{"formula": "monoclinic gallium sesquioxide", "case": "Mg_{Ga}-Gaᵢ, in its lowest form at each charge", "xc": "DFT-r2SCAN", "remark": "not checked against measurements", "min eig(Pij), elastic dipole tensor, q = +2, EF − E_VBM = 0 (positive for expansion) [eV]": 4.7, "intermediate principal value of the force dipole tensor (elastic dipole, positive for dilation of the crystal) in the +2 charge state, EF at the valence band top [eV]": 11.7, "P_max(q = +2, EF = E_VBM), largest eigenvalue of the elastic dipole tensor (positive = expansion) [eV]": 21.1}
{"formula": "aluminium nitride", "case": "Li_{Al}-Mg_{Al}, in its lowest form at each charge", "xc": "DFT-HSE06", "remark": "the spin is unsure; not checked against measurements", "algebraically smallest eigenvalue of Pij, the elastic dipole tensor, in the 0 charge state (positive if the crystal expands) [eV]": 8.2, "middle principal value of the elastic dipole tensor Pij at q = 0 (positive = expands the crystal) [eV]": 14.4, "elastic dipole tensor, max. principal value (q = 0, > 0 for expansion) [eV]": 15.1}
{"formula": "rutile SnO2", "sg": "P42/mnm", "case": "Au on Sn's site, in its lowest form at each charge", "xc": "DD-r2SCAN", "remark": "the spin is unsure; the supercell may bias an open shell's anisotropy; not checked against measurements", "min eig(Pij), elastic dipole tensor, q = -1, EF − E_VBM = 0 (positive for expansion) [eV]": 5.7, "intermediate principal value of the force dipole tensor (elastic dipole, positive for dilation of the crystal) in the -1 charge state, EF at the valence band top [eV]": 8.3, "P_max(q = -1, EF = E_VBM), largest eigenvalue of the elastic dipole tensor (positive = expansion) [eV]": 9.2}
{"formula": "wurtzite ZnO", "sg": "P63mc", "case": "Al on Zn's site next to N on O's site, in its lowest form at each charge", "xc": "DD-r2SCAN", "remark": "the pair may not be bound; not checked against measurements", "min eig(Pij), elastic dipole tensor, q = +1, EF − E_VBM = 0 (positive for expansion) [eV]": -3.2, "intermediate principal value of the force dipole tensor (elastic dipole, positive for dilation of the crystal) in the +1 charge state, EF at the valence band top [eV]": 1.1, "P_max(q = +1, EF = E_VBM), largest eigenvalue of the elastic dipole tensor (positive = expansion) [eV]": 1.5}
{"formula": "wurtzite beryllium monoxide", "case": "Li_{Be}-V_{Be}, in its lowest form at each charge", "xc": "DD-r2SCAN", "remark": "not checked against measurements", "algebraically smallest eigenvalue of Pij, the elastic dipole tensor, in the 0 charge state (positive if the crystal expands) [eV]": 10.1, "middle principal value of the elastic dipole tensor Pij at q = 0 (positive = expands the crystal) [eV]": 12.3, "elastic dipole tensor, max. principal value (q = 0, > 0 for expansion) [eV]": 12.8}
{"formula": "cubic scandium sesquioxide", "sg": "Ia3̄", "case": "F_{O}-Zr_{Sc}, in its lowest form at each charge", "xc": "DFT-r2SCAN", "remark": "the supercell may bias an open shell's anisotropy; not checked against measurements", "min eig(Pij), elastic dipole tensor, q = +1, EF − E_VBM = 0 (positive for expansion) [eV]": 4.9, "intermediate principal value of the force dipole tensor (elastic dipole, positive for dilation of the crystal) in the +1 charge state, EF at the valence band top [eV]": 5.6, "P_max(q = +1, EF = E_VBM), largest eigenvalue of the elastic dipole tensor (positive = expansion) [eV]": 7.4}
{"formula": "hafnium(IV) silicate", "sg": "I4₁/amd", "case": "Ptᵢ center, in the lowest form on its migration path", "xc": "DFT-PBEsol", "remark": "not checked against measurements", "algebraically smallest eigenvalue of Pij, the elastic dipole tensor, in the 0 charge state (positive if the crystal expands) [eV]": 10.5, "middle principal value of the elastic dipole tensor Pij at q = 0 (positive = expands the crystal) [eV]": 16.2, "elastic dipole tensor, max. principal value (q = 0, > 0 for expansion) [eV]": 20.3}
{"formula": "α-aluminum(III) oxide", "case": "Ca_{Al}-Y_{Al}, in its lowest form at each charge", "xc": "DFT-r2SCAN", "remark": "not checked against measurements", "min eig(Pij), elastic dipole tensor, q = -1, EF − E_VBM = 0 (positive for expansion) [eV]": 20.5, "intermediate principal value of the force dipole tensor (elastic dipole, positive for dilation of the crystal) in the -1 charge state, EF at the valence band top [eV]": 48.8, "P_max(q = -1, EF = E_VBM), largest eigenvalue of the elastic dipole tensor (positive = expansion) [eV]": 51.4}